Simulation summary

| Compound | Symmetry | System | Theory | Result |
|---|---|---|---|---|
| alpha-SrSiO3 | C2/c | - | evGW0 from r2SCAN | smallest direct gap from eigenvalue self-consistent GW0 8.25 eV |
| Mo<sub>12</sub>GeSi<sub>3</sub> | Pmmm | - | r2SCAN meta-GGA | ΔE<sub>f</sub> -0.29 eV atom⁻¹ |
| Nd<sub>2</sub>NiCoO<sub>6</sub> | P2<sub>1</sub>/c | - | r2SCAN meta-GGA | frequency of the lowest Γ-point optical mode 91 cm^-1 |
| ZrIr<sub>7</sub> | Fm-3m | - | r2SCAN meta-GGA | atomic volume 14.8 Å³ per atom |
| Ir<sub>3</sub>S<sub>8</sub> | R-3 | (3-1-21) face | r2SCAN+rVV10 | WF 5.48 eV |
| BiSiSe<sub>3</sub> | P-31m | - | HSE06+D3 | ΔE<sub>f</sub> -0.46 eV atom⁻¹ |
| Sm<sub>2</sub>PdGa<sub>3</sub> | Cm | (11-2) face | r2SCAN meta-GGA | surface energy γ 1.10 J/m2 |
| YCu<sub>2</sub>ScTe<sub>4</sub> | I-4 | - | r2SCAN+rVV10 | atomic volume 31.3 Å³ per atom |